Simulation summary

- TiSe (space group P6_3/mmc): SevenNet-l3i5 (machine-learned potential) energy of formation -1.11 eV/atom; vs observed: TiSe (phase not stated): formation enthalpy -222 kJ/mol (298.15 K, provisional value, uncertainty 42 kJ/mol, phase homogeneity range uncertain, calorimetry)